According to DFT-LDA, CdH2O2 in P-3m1 (+4.5% uniaxial strain along [11-20], other dimensions held) has a reciprocal of the direction-averaged inverse hole effective mass of 1.082 m₀, a strain energy E$_{s}$ of 7.049 meV atom⁻¹ and a longitudinal stress in uniaxial tension (+) or compression (−) of 5.218 GPa.
According to WC, Na$_{3}$In in Fm$\bar{3}$m (using the Na$_{3}$Hg cell parameters) has a density of states within about 0.2 eV of the Fermi energy of 0.566 states/eV per atom and a mean magnitude of the group velocity on the Fermi surface of 6.354 10⁵ m/s.
According to SevenNet-l3i5 (machine-learned potential), YAlS$_{3}$ in R$\bar{3}$c has a ΔE$_{f}$ of -1.41 eV per atom.
At the DFT-LDA level, K$_{2}$Zn$_{3}$N$_{2}$Te in P6/mmm shows a V/N of 24.0 A^3/atom.
According to r²SCAN, CoSi in Pmmn has a net magnetization of 0.28 μB/atom.
At the r²SCAN level, wurtzite aluminum nitride shows a shear sound speed (polycrystalline) of 6.394 km/s and a θ$_{D}$^el of 967.5 K. Experiment gives AlN (P63mc) a transverse speed of sound of 6333 m/s, or 6.333 km/s (wurtzite) and a Debye temperature of 950 K (wurtzite, 0 K, calorimetric).
At the MACE-MPA-0 (machine-learned potential) level, In$_{2}$GaAlSe$_{6}$ in R3 (remark: without LO-TO splitting) shows a highest phonon wavenumber at q = 0 (without LO–TO splitting) of 241 cm-1.
According to GGA-PBEsol, yttrium sesquicarbide (Y$_{2}$C$_{3}$) in I$\bar{4}$3d (under uniaxial strain of -0.5% in the [111] direction) has a V/N of 13.5 A^3/atom.